Simulation summary

isolated Mn adatom on Cu(100) under 1.5% biaxial compressive strain by r2SCAN+rVV10 -> nearest-neighbour distance to Cu at the saddle point for the most facile hop 2.40 Å, height above the topmost atom of the clean surface at the saddle point of the lowest-barrier hop 1.98 Å, Bader partial charge at the lowest-barrier hop's transition state 0.53 e, Hirshfeld spin moment (absolute value) of the diffusing adatom at the top of the lowest hopping barrier 4.96 Bohr magnetons